First-principles data

PtGe$_{4}$ (space group P3$_{1}$21)
functional: SevenNet-0 (machine-learned potential)
elastic constant C44: 19.67 GPa
Poisson's ratio (Hill average): 0.418
longitudinal speed of sound in a polycrystal: 3.462 km/s
transverse speed of sound in a polycrystal: 1.300 km/s
elastic Debye temperature: 165.9 K

MnCaPH (space group P6$_{3}$mc)
functional: WC
remark: not the ground state; doubtful: it includes the strain energy of another functional's geometry
formation energy: -0.6 eV/atom

PtTi$_{3}$B$_{4}$ (space group Pmmm), lattice fixed to that of V$_{3}$PtB$_{4}$
functional: DFT (PBEsol)
density of states within about 0.2 eV of the Fermi level: 0.366 states/eV per atom

PtTlF$_{3}$ (space group Pm$\bar{3}$m)
functional: DFT (PBEsol)
bulk modulus: 87 GPa

ordered In$_{0.875}$Al$_{0.125}$N (space group Cm), at 8 GPa
functional: DFT (r2SCAN)
electron effective mass: 0.07 m_e

CuZr (space group Pm-3m)
functional: WC
density of states within about 0.2 eV of the Fermi level: 1.367 states/eV per atom
mean Fermi velocity: 2.979 10⁵ m/s

ordered In$_{0.2}$Al$_{0.8}$P$_{0.2}$Sb$_{0.8}$ (space group I$\bar{4}$), at 0.5 GPa
functional: hybrid DFT (HSE06)
volume: 28 Å³/atom

BaNb5O8 (space group P4/m), +1.5% biaxial strain in the (001) plane
functional: DFT (LDA)
theoretical band gap: 0.0 eV

Rh$_{2}$MoTa (space group P4/mmm), at 7.5 GPa
functional: DFT (r2SCAN)
lattice constant a: 2.765 Å
lattice constant c: 23.08 Å
density: 13.63 g/cm³
mean distance to the nearest neighbour: 2.730 Å
shortest distance from Ta to its first shell of neighbours: 2.757 Å
longest distance from Ta to its first shell of neighbours: 2.782 Å

Li$_{5}$NiTi$_{2}$ (space group I4/mmm)
functional: DFT (PBEsol)
lowest optical phonon at the zone centre (negative if imaginary): 77.66 cm⁻¹

Zr$_{2}$Ba$_{2}$N$_{5}$ (space group P4/mmm)
functional: DFT (LDA)
volume: 17 Å³/atom

CuSrSe$_{2}$ (space group Cmcm), under biaxial strain of +2.4% in the (001) plane
functional: DFT (PBEsol)
density of states within about 0.2 eV of the Fermi level: 0.145 states/eV per atom
energy relative to the unstrained cell: 7.522 meV/atom
mean in-plane stress, positive in tension: 1.940 GPa

In2Al2SeS3 (space group Cm), Cm order with 40% unlike pairs
functional: DFT (r2SCAN)
density of states within about 0.4 eV of the Fermi level: 0.066 states/eV per atom

TeO$_{2}$Cl$_{2}$ (space group P4/mmm)
functional: rev-vdW-DF2
volume: 23 Å³/atom

Ca2MgSbBi (space group Cmc21)
functional: DFT (r2SCAN)
bulk modulus: 34 GPa

C15 ZrCo2 (space group Fd-3m), +0.5% biaxial strain in the (001) plane
functional: DFT (PBEsol)
remark: without LO-TO splitting
highest zone-center phonon: 309 cm-1